{"formula": "gas-phase dissociation GaH3(C2H4)⁺ (rearranged) → GaH3⁺ (as loosely held pieces) + C2H4", "xc": "ωB97M-V//ωB97X-D3(BJ)", "remark": "not checked against measurements", "dissociation energy at 0 K [eV]": 2.62}
{"formula": "gas-phase dissociation TiF4(SMe2)⁻ → TiF3(SMe2)⁻ (as loosely held pieces) + F", "xc": "ωB97M-V//ωB97X-D3(BJ)", "remark": "not checked against measurements; spin-contaminated", "dissociation energy at 0 K [eV]": 6.24}
{"formula": "gas-phase dissociation Cu(NEt2)⁺ → Cu + NEt2⁺ (rearranged)", "xc": "ωB97M-V//ωB97X-D3(BJ)", "remark": "not checked against measurements", "dissociation energy at 0 K [eV]": 0.54}
{"formula": "anion dissociation (MoHCl3⁻ → MoHCl2⁻ + Cl, gas phase)", "xc": "ωB97M-V//ωB97X-D3(BJ)", "remark": "not checked against measurements", "dissociation energy at 0 K [eV]": 3.93}
{"formula": "fragmentation of gas-phase SiH2(OH)2⁺ to OH⁺ and neutral SiH2(OH)", "xc": "ωB97M-V//ωB97X-D3(BJ)", "remark": "not checked against measurements", "dissociation energy at 0 K [eV]": 8.03}
{"formula": "gas-phase dissociation Ru(Me-amd)2⁻ → Ru(Me-amd)⁻ + Me-amd", "case": "Me-amd: N,N'-dimethylacetamidinato", "xc": "ωB97M-V//ωB97X-D3(BJ)", "remark": "not checked against measurements; the double hybrid and the other functionals disagree; more diffuse functions might bind the anion more", "dissociation energy at 0 K [eV]": 4.16}
{"formula": "gas-phase dissociation WOCl4(OMe2)⁻ → WOCl3(OMe2)⁻ + Cl", "xc": "ωB97M-V//ωB97X-D3(BJ)", "remark": "not checked against measurements; far from the other functionals; a ground state's spin is unsure", "dissociation energy at 0 K [eV]": 4.20}
{"formula": "gas-phase dissociation ZnCpCl⁺ (rearranged) → ZnCl⁺ + Cp", "xc": "ωB97M-V//ωB97X-D3(BJ)", "remark": "not checked against measurements", "dissociation energy at 0 K [eV]": 3.24}
{"formula": "gas-phase dissociation i-C3F7⁻ → CF3CCF3 + F⁻", "case": "parent molecule: heptafluoroisopropyl radical", "xc": "ωB97M-V//ωB97X-D3(BJ)", "remark": "not checked against measurements", "dissociation energy at 0 K [eV]": 4.44}
{"formula": "gas-phase dissociation TiCl(NMe2)2⁺ → TiCl(NMe2)⁺ + NMe2", "xc": "ωB97M-V//ωB97X-D3(BJ)", "remark": "not checked against measurements", "dissociation energy at 0 K [eV]": 3.49}
{"formula": "loss of neutral PF3 from Ru(PF3)3⁻ to form Ru(PF3)2⁻ in the gas phase", "xc": "ωB97M-V//ωB97X-D3(BJ)", "remark": "not checked against measurements", "dissociation energy at 0 K [eV]": 2.18}
{"formula": "gas-phase fragmentation of the rearranged PtI3⁺ cation to PtI2⁺ and atomic iodine", "xc": "ωB97M-V//ωB97X-D3(BJ)", "remark": "not checked against measurements; includes a large, rough spin-orbit shift; a ground state's spin is unsure", "dissociation energy at 0 K [eV]": 1.77}
{"formula": "the gas-phase dissociation NOI⁺ → NO + I⁺", "xc": "ωB97M-V//ωB97X-D3(BJ)", "remark": "not checked against measurements", "dissociation energy at 0 K [eV]": 1.75}
{"formula": "gas-phase fragmentation of the rearranged MoO2HCl⁺ cation to MoO2Cl⁺ and atomic hydrogen", "xc": "ωB97M-V//ωB97X-D3(BJ)", "remark": "not checked against measurements", "dissociation energy at 0 K [eV]": 3.61}
{"formula": "anion dissociation (SeOF⁻ → SeF⁻ + O, gas phase)", "xc": "ωB97M-V//ωB97X-D3(BJ)", "remark": "not checked against measurements", "dissociation energy at 0 K [eV]": 3.81}
{"formula": "the gas-phase dissociation Co(allyl)(CO)3⁻ (rearranged) → Co(CO)3⁻ + allyl", "xc": "ωB97M-V//ωB97X-D3(BJ)", "remark": "not checked against measurements; far from the other functionals; the double hybrid and the other functionals disagree", "dissociation energy at 0 K [eV]": 1.49}
{"formula": "dissociation of Pt(C2H4)(CO)3⁺ into Pt(C2H4)(CO)2⁺ and CO in the gas phase", "xc": "ωB97M-V//ωB97X-D3(BJ)", "remark": "not checked against measurements", "dissociation energy at 0 K [eV]": 0.72}
{"formula": "gas-phase dissociation SnH(OMe)3⁻ → Sn(OMe)3⁻ + H", "xc": "ωB97M-V//ωB97X-D3(BJ)", "remark": "not checked against measurements", "dissociation energy at 0 K [eV]": 0.56}
{"formula": "unimolecular decomposition of the free PtF4 cation to F + PtF3⁺", "xc": "ωB97M-V//ωB97X-D3(BJ)", "remark": "not checked against measurements; a ground state's spin is unsure", "dissociation energy at 0 K [eV]": 1.84}
{"formula": "gas-phase unimolecular decomposition of the MoOFCl cation to MoFCl + O⁺", "xc": "ωB97M-V//ωB97X-D3(BJ)", "remark": "not checked against measurements", "dissociation energy at 0 K [eV]": 10.90}
{"formula": "gas-phase dissociation ZnMe(OH)⁻ → ZnMe⁻ + OH", "xc": "ωB97M-V//ωB97X-D3(BJ)", "remark": "not checked against measurements; more diffuse functions might bind the anion more; the ion is at best metastable", "dissociation energy at 0 K [eV]": 3.29}
{"formula": "gas-phase dissociation GeH2(NHMe2)⁻ (in loosely held pieces) → GeH(NHMe2)⁻ (as loosely held pieces) + H", "xc": "ωB97M-V//ωB97X-D3(BJ)", "remark": "not checked against measurements", "dissociation energy at 0 K [eV]": 2.88}
{"formula": "the gas-phase dissociation SiF2I⁺ → SiF2⁺ + I", "xc": "ωB97M-V//ωB97X-D3(BJ)", "remark": "not checked against measurements", "dissociation energy at 0 K [eV]": 3.65}
{"formula": "the gas-phase dissociation Nb(O)Me2⁺ → NbMe2 + O⁺", "xc": "ωB97M-V//ωB97X-D3(BJ)", "remark": "not checked against measurements", "dissociation energy at 0 K [eV]": 14.08}